Computed values

According to DFT (PBEsol), thortveitite-type dicalcium diarsenate has a theoretical smallest direct gap of 3.642 eV. According to revPBE, B2 TiPt in Pm-3m has a theoretical E_gap of 0.0 eV.